r²SCAN predicts that amorphous Si23.6Al13.4Y2.4O40.7N20 (remark: a learned potential made the glass) has an energy of formation of -2.341 eV/atom.